When the GaNi8Pt2(110) surface (space group C2/m, no. 12) (film 10.4 angstroms in thickness) is calculated with HISS, the calculated energy gap is 0.0 eV.

We ran HSE06 hybrid DFT on the BiUTe(100) surface (space group P4/nmm, no. 129) (film 6.5 angstroms in thickness) and found that its DOS within ~0.2 eV of EF is 0.379 states/eV per atom, its spin polarisation in the vicinity of the Fermi level is -3.38 % and its largest on-site spin moment is 2.632 μB.

When Hg_Zn in ZnCN2 (zinc carbodiimide) (space group I-42d, no. 122) (site fraction 1/12) is calculated with AM05 (remark: doubtful: it includes the strain energy of another functional's geometry), the substitution energy is 2.2 eV.

We ran r2SCAN meta-GGA on Se_S in CrRbS2O8 (space group P-3, no. 147) (site fraction 1/6) and found that its total magnetic moment per cell is 9 μB and its largest on-site spin moment is 2.560 μB.

We ran HSEsol on AuCu2La (space group Cmcm, no. 63) and found that its cell volume per atom is 20 Å^3/atom.

When AlWO4 (space group Cmmm, no. 65) is calculated with MS1, the DOS within ~0.4 eV of EF is 0.183 states/eV per atom.

When Nb2NiS4Se2 (space group C2/m, no. 12) is calculated with rVV10 (remark: without LO-TO splitting), the maximum zone-center phonon frequency (no LO-TO splitting) is 370 cm⁻¹.

We ran mBEEF on In_Pt in Pt2Si (diplatinum silicide) (space group I4/mmm, no. 139) (site fraction 1/16) and found that its DOS within ~0.4 eV of EF is 0.316 states/eV per atom.

When Zr_Hf (site 2 of 2) in Pt2Hf2S3Se5 (space group P3m1, no. 156) (site fraction 1/8) is calculated with HSE06+D3(BJ), the calculated largest spacing between adjacent energy levels near the Fermi level is 0.234 eV and the calculated E_gap (HOMO-LUMO) is 0.234 eV.

When NiCu2Al (space group R3m) is calculated with EAM (force field) (remark: doubtful: it relaxed to a cell whose proportions differ from the given one's by over 8%), the cell volume per atom is 13 Å^3/atom.

We ran PET-OMat-S (machine-learned potential) on V_Al× in AlZr2Mg (space group P4/mmm, no. 123) (supercell size: 36 atoms, reference: pure elements) and found that its energy of formation is 3.0 eV.

When Al2AuCuSe4 (space group I-4, no. 82) is calculated with DFT (PBEsol), the cell volume per atom is 23 Å^3/atom.

We ran DFT (PBEsol) on the MgH2OCl2(100) surface (space group Pnma, no. 62) (film 4.4 angstroms in thickness) and found that its surface energy γ is 0.2 J m⁻².

We ran PET-OMat-S (machine-learned potential) on V_Sr× in AlIr2HfSr (space group I-4m2, no. 119) (supercell size: 25 atoms, reference: pure elements) and found that its energy of formation is 3.0 eV.

We ran DFT-LDA on Cd_Al (site 3 of 3) in Al5Ir4Nb (space group P4/mmm, no. 123) (site fraction 1/20) (remark: doubtful: it includes the strain energy of another functional's geometry) and found that its substitution energy is 2.7 eV.

When SnAu3Ag (space group C2/c, no. 15) is calculated with DFT (PBEsol), the shortest interatomic distance is 2.885 angstrom.

We ran DFT (PBEsol) on Mo4W3Ta (space group P2/m, no. 10) and found that its cell volume per atom is 16 Å^3/atom.

When v_O× (next to 1 V) in VMoSr4O8 (space group Cmmm, no. 65) (28-atom host supercell) is calculated with DFT (PBEsol) (remark: doubtful), the DOS within ~0.4 eV of EF is 0.360 states/eV per atom, the spin polarisation in the vicinity of the Fermi level is 6.58 %, the total magnetic moment per cell is 1.654 μB and the largest on-site spin moment is 1.100 μB.

We ran HSE06 hybrid DFT on PdCoSi (space group P4/nmm, no. 129) (remark: doubtful: it includes the strain energy of another functional's geometry) and found that its formation enthalpy is -0.4 eV/atom.

When Ga2Cu4AgLiS8 (space group Amm2, no. 38) is calculated with DFT (PBEsol), the mean nearest-neighbour (NN) distance of lithium for a coordination number of 4 is 2.364 angstrom.

We ran DFT (PBEsol) on the (101) surface plane of YB4 (yttrium tetraboride) (space group P4/mbm, no. 127) (film 5.2 angstroms in thickness) and found that its surface energy γ is 2.5 J m⁻².

We ran HSE06 hybrid DFT on an atomically thin sheet of ordered PtS0.75Se1.25 and found that its calculated largest spacing between adjacent energy levels near the Fermi level is 2.103 eV and its calculated E_gap (HOMO-LUMO) is 2.103 eV.

We ran DFT (PBEsol) on the Sc4CNO2(100) surface (space group I4/mmm, no. 139) (film 6.7 angstroms in thickness) (remark: doubtful) and found that its work function φ is 2.5 eV.

When Pd_Al in A15 triniobium aluminide (site fraction 1/16) is calculated with HSE06 hybrid DFT (remark: doubtful: the cell isn't fully relaxed), the DOS within ~0.4 eV of EF is 0.907 states/eV per atom.

When a neutral Se vacancy (next to 3 V) in PtV2Se6 (space group C2/m) (27-atom cell, from the pure elements) is calculated with vdW-DF-cx (remark: doubtful: it includes the strain energy of another functional's geometry), the energy of formation is 2.1 eV.

When Pd substituting for Si in Mn3Si (space group Fm-3m) (1 in 8) is calculated with r2SCAN meta-GGA (remark: doubtful: the cells may differ in a second way, such as a distortion that only some of them made, so their differences needn't come from the stated change), the substitution energy is 2.7 eV.

We ran DFT (PBEsol) on the (001) surface of Pd8Al (space group I4/mmm) (3.9 Å film) and found that its calculated energy gap is 0.0 eV.

When V_Ag× (site 3 of 3) in Al3Ag5 (space group C2/m, no. 12) (24-atom cell, Ag-rich growth conditions) is calculated with mBEEF (remark: doubtful: it includes the strain energy of another functional's geometry), the energy of formation is 0.8 eV.

When P substituting for O (site 1 of 2) in MgY2HfO6 (space group R3) (1 in 24) is calculated with r2SCAN+D3(BJ), the substitution energy is 8.1 eV.

We ran r2SCAN meta-GGA on AuW3 (space group Fm-3m, no. 225) and found that its formation enthalpy is 0.6 eV/atom.

When Al2GaInN3P (space group Cm, no. 8) is calculated with CAM-B3LYP, the calculated energy gap is 3.2 eV.

When Mo2Re2S5Se3 (space group Pm) is calculated with rVV10, the cell volume per atom is 19 Å^3/atom.